Calculated properties

Compound & Symmetry & Case & Theory & Remark & Result \\
\hline
Ba3SrNb2O9 & P-3m1 & +2.4% biaxial strain in the (0001) plane & DFT (LDA) & - & energy relative to the unstrained structure 9.539 meV/atom; average in-plane stress (σ_xx + σ_yy)/2 (tensile > 0) 4.236 GPa \\
cubic O8SnZn6 & Fm-3m & - & DFT (PBEsol) & without LO-TO splitting & maximum zone-center phonon frequency (no LO-TO splitting) 578 1/cm \\
orthorhombic Al2B4N3P3 & C222 & +1.5% uniaxial deformation along [100] & DFT (r2SCAN) & - & unit-cell parameter a 4.571 angstrom; unit cell dimension b 13.41 angstrom; lattice parameter c 4.029 angstrom; D_calc 3.123 g/cm³; mean nearest-neighbour (NN) spacing 1.771 angstrom; shortest P nearest-neighbour distance 2.024 angstrom \\
tetragonal Al2BiSb & P-4m2 & - & MS0 & - & cell volume per atom 31.0 Å³ per atom \\
tetragonal In2LiPS2 & I-4m2 & - & DFT (PBEsol) & - & wavenumber of the lowest-lying optical phonon at the Brillouin zone centre (negative if imaginary) 58.63 1/cm; orientation-averaged phonon thermal conductivity at room temperature 14.49 W/m-K; κ_lat ⊥ c at room temperature 18.34 W/m-K; isotopically pure lattice thermal conductivity κ_pure at room temperature, averaged over x, y and z 14.58 W/m-K \\
trigonal Ba3CaFe2Se9 & P3m1 & - & hybrid DFT (HSE06) & not the ground state & net magnetic moment μ 0.02 μB per atom \\
trigonal Bi3Sb2Se & P-3m1 & - & hybrid DFT (HSE06) & - & computed bandgap energy 0.00 eV \\
tetragonal Ga3La2Y & P4/mmm & - & DFT (r2SCAN) & without LO-TO splitting & maximum zone-center phonon frequency (no LO-TO splitting) 157 1/cm \\
hexagonal AlZn3 & P63/mmc & - & PET-OMat-S (machine-learned potential) & - & G_VRH 14.02 GPa; Hill Young's modulus E_H 39.29 GPa; elastic constant C11 103.6 GPa; elastic constant C12 66.41 GPa; elastic constant C13 53.87 GPa; elastic constant C33 68.52 GPa \\
tetragonal AgMgSr & P4/nmm & - & hybrid DFT (HSE06) & without LO-TO splitting & maximum zone-center phonon frequency (no LO-TO splitting) 213 1/cm \\
orthorhombic Al4AsGaN4 & Imm2 & - & PET-MAD-S 1.6 (machine-learned potential) & without LO-TO splitting & maximum zone-center phonon frequency (no LO-TO splitting) 738 1/cm \\
rhombohedral HIrSSe & R3m & - & vdW-DF2 & - & computed direct gap E_g,dir 1.377 eV \\